DFT-PBE predicts that a neutral O vacancy (site 3 of 3) in Ta2O5 in Cmmm (28-atom cell, Ta-rich) has a defect formation enthalpy ΔHf of 2.31 eV.
SevenNet-l3i5 (machine-learned potential) predicts that a neutral Mg-site vacancy (V_{Mg}) in ZnMg2O3 in Immm (30-atom cell, from the pure elements) has a defect formation enthalpy ΔHf of 6.84 eV.
PET-OMat-S (machine-learned potential) predicts that a neutral Ga-site vacancy (V_{Ga}) in a sheet of gallium(II) selenide (36-atom cell, Se-rich) has a defect formation enthalpy ΔHf of 1.10 eV.
PBE+D3(BJ) gives a neutral Cu-site vacancy (V_{Cu}) (site 2 of 2) in enargite-type copper thiophosphate (32-atom cell, from the pure elements) (remark: doubtful: it includes the strain energy of another functional's geometry) a defect formation enthalpy ΔHf of 0.47 eV.
DFT-PBE predicts that a neutral H interstitial in orthorhombic OsB2 in Pmmn (24-atom cell, B-rich) has a defect formation enthalpy ΔHf of 1.78 eV.
DFT-PBE predicts that a neutral Ba-on-Sr antisite defect (Ba_{Sr}) (site 2 of 2) in RuMoSr2Ba2O8 in Amm2 (28-atom cell, from the pure elements) has a defect formation enthalpy ΔHf of 0.17 eV.
DFT-PBEsol predicts that a neutral Hg-site vacancy (V_{Hg}) in HgAgAsS3 in Cc (36-atom cell, from the pure elements) has a defect formation enthalpy ΔHf of 1.93 eV.
SevenNet-l3i5 (machine-learned potential) gives a neutral Ta-site vacancy (V_{Ta}) in anti-CdI2-type CTa2 (27-atom cell, C-rich) a defect formation enthalpy ΔHf of 3.56 eV.
AM05 gives a neutral Hf-on-W antisite defect (Hf_{W}) in ordered Hf0.5Ti0.5W2 in F-43m (24-atom cell, from the pure elements) (remark: doubtful: it includes the strain energy of another functional's geometry) a defect formation enthalpy ΔHf of 0.55 eV.
SCAN predicts that a neutral C-site vacancy (V_{C}) (site 2 of 2) in Nb4C3N in Fmm2 (24-atom cell, from the pure elements) (remark: doubtful: it includes the strain energy of another functional's geometry) has a defect formation enthalpy ΔHf of 1.04 eV.
BLYP gives a neutral Si self-interstitial (Si_{i}) in Si3C in P-4m2 (32-atom cell, Si-rich) (remark: doubtful: it includes the strain energy of another functional's geometry) a defect formation enthalpy ΔHf of 3.23 eV.
DFT-PBEsol gives a neutral Cu-site vacancy (V_{Cu}) in infinite-layer CuCaO2 (32-atom cell, from the pure elements) (remark: doubtful) a defect formation enthalpy ΔHf of 1.40 eV.
DFT-PBEsol gives a neutral Mg-site vacancy (V_{Mg}) in ordered Mg0.75Zn0.25O in Pm-3m (32-atom cell, from the pure elements) a defect formation enthalpy ΔHf of 7.57 eV.
DFT-PBEsol gives a neutral O-site vacancy (V_{O}) (next to 2 Cu) in Cu5Na3O4 in Cm (24-atom cell, from the pure elements) a defect formation enthalpy ΔHf of 3.85 eV.
DFT-PBE predicts that a neutral Co interstitial in Au5CoSn6 in P-3m1 (36-atom cell, from the pure elements) (remark: doubtful: it includes the strain energy of another functional's geometry) has a defect formation enthalpy ΔHf of 0.29 eV.
SevenNet-0 (machine-learned potential) predicts that a neutral Ba self-interstitial (Ba_{i}) in NbTiBa2O6 in P4/mmm (30-atom cell, from the pure elements) has a defect formation enthalpy ΔHf of 10.36 eV.